First-principles data

a 3-atom Ir cluster on hydroxylated monoclinic HfO2(-111), with 2.3 terminal OH and 2.3 bridging OH per nm², lowest form found, including any reaction with the surface | PBEsol (remark: the same calculation in r2SCAN+rVV10 missed its lab check; it reacts with the surface, and a lower structure may well be missing) | energy gain per atom on clustering of isolated adatoms (positive if clustering is favorable): 0.87 eV
Ta_n (n = 3) on O-precovered Mo(110) (½ ML O in threefold hollows, 2×1 periodicity), energetically lowest form found, including reactive binding to the surface | RPBE (remark: the same calculation in r2SCAN+rVV10 missed its lab check; it reacts with the surface, and a lower structure may well be missing) | energy gain per atom on clustering of isolated adatoms (positive if clustering is favorable): 1.33 eV | excess energy per atom relative to the bulk metal: -0.04 eV | average binding energy per atom of the supported cluster, free-atom reference (positive = bound): 7.52 eV